Cu2Ga2TeS3 (space group C2) was studied in DFT (r2SCAN), where its electrons per atom (filled shells, Cu 3d) equals 9.8, its band centre from the valence band top (filled shells, Cu 3d) equals -1.93 eV, its electrons per atom (filled shells, Ga 4s) equals 1.0, its band centre from the valence band top (filled shells, Ga 4s) equals -8.17 eV, its electrons per atom (filled shells, Ga 4p) equals 1.7 and its electrons per atom (filled shells, Te 5s) equals 1.7.
Rb2NiFeS4 (space group Fddd) was studied in r²SCAN+rVV10, where its electron effective mass equals 2.10 electron masses.
Within r²SCAN+U, trigonal AlNiCuF6 (space group P-31c) is found to have a distance to the next valence band of its spin of 0.00 eV.
tetragonal Au4MgBa2Ge3 (space group P-4m2) was studied in DFT (r2SCAN), where its states at the Fermi level per eV per atom of its element (Ba 5d) equals 0.46, its states at the Fermi level per eV per atom of its element (Au 5d) equals 0.11, its states at the Fermi level per eV per atom of its element (Ge 4s) equals 0.041 and its states at the Fermi level per eV per atom of its element (Ge 4p) equals 0.53.
trigonal PdKCsCl6 (space group P312) was studied in r²SCAN with spin–orbit coupling, where its valence spin splitting equals 0.00 meV and its conduction spin splitting equals 4 meV.
Within r²SCAN+rVV10, C14H14MnN2O5S2 (space group C2/c) is found to have an effective density of valence states at 300 K of 1.6e+21 per cm³, a distance to the next valence band of its spin of 0.00 eV and a distance to the valence top of the other spin of 1.55 eV.
Within DFT (r2SCAN), monoclinic Zr4MgO9 (space group C2/m) is found to have a bulk modulus of 171 GPa.
Within DFT (r2SCAN), hexagonal GaV4C2P (space group P-6m2) is found to have a states at the Fermi level of 0.50 per eV per atom.
orthorhombic rubidium triiodide (space group Pnma) was studied in r²SCAN+rVV10, where its hole mass (along a) equals 2.1 m_e, its hole mass (along b) equals 3.5 m_e and its hole mass (along c) equals 4.8 m_e.
Within DFT (r2SCAN), tetragonal GaZnNb (space group P4/nmm) is found to have a quadrupole coupling size (Zn) of 7.73 MHz, a highest NQR line (Zn) of 2.32 MHz, a field gradient Vzz (Ga) of 2.92 ×10²¹ V/m², a field gradient's asymmetry (Ga) of 0.00, a quadrupole coupling size (Ga) of 12.1 MHz and a highest NQR line (Ga) of 6.04 MHz.
orthorhombic ZnPt2Ba2 (space group Immm) was studied in DFT (r2SCAN), where its mean Bader basin volume (Ba) equals 26.9 Å³, its mean Bader basin volume (Pt) equals 28.4 Å³ and its mean Bader basin volume (Zn) equals 19.5 Å³.
Within DFT (r2SCAN), trigonal Ga2Pt2PdAc (space group P-3m1) is found to have an electrons per atom (filled shells, Ac 6d) of 2.0, a band centre from the Fermi level (filled shells, Ac 6d) of -2.92 eV, an electrons per atom (filled shells, Ac 5f) of 0.4, a band centre from the Fermi level (filled shells, Ac 5f) of -2.75 eV, an electrons per atom (filled shells, Pd 4d) of 9.3 and a band centre from the Fermi level (filled shells, Pd 4d) of -3.11 eV.
TaNb2W (space group P4/mmm) was studied in DFT (r2SCAN), where its field gradient Vzz (Ta) equals 2.65 ×10²¹ V/m², its field gradient's asymmetry (Ta) equals 0.00, its quadrupole coupling size (Ta) equals 203 MHz, its highest NQR line (Ta) equals 43.5 MHz, its field gradient Vzz (Nb) equals 0.42 ×10²¹ V/m² and its field gradient's asymmetry (Nb) equals 0.00.
Within DFT (r2SCAN), monoclinic BiLuSrRaO6 (space group Pc) is found to have an electrons per atom (filled shells, Lu 5d) of 1.3, a band centre from the valence band top (filled shells, Lu 5d) of -2.31 eV, an electrons per atom (filled shells, Lu 4f) of 14, a band centre from the valence band top (filled shells, Lu 4f) of -1.57 eV, an electrons per atom (filled shells, Bi 6s) of 1.0 and a band centre from the valence band top (filled shells, Bi 6s) of -8.45 eV.
Within r²SCAN+rVV10, triclinic C12H24MgO2 (space group P-1) is found to have a field gradient Vzz (Mg) of -5.45 ×10²¹ V/m², a field gradient's asymmetry (Mg) of 0.44, a quadrupole coupling size (Mg) of 26.2 MHz and a highest NQR line (Mg) of 7.59 MHz.
trigonal CeRbCsBr6 (space group P-31c) was studied in r²SCAN with spin–orbit coupling, where its valence spin splitting equals 0.00 meV, its valence spin splitting coefficient α equals 0.00 eV Å, its conduction spin splitting equals 0.00 meV and its conduction spin splitting coefficient α equals 0.00 eV Å.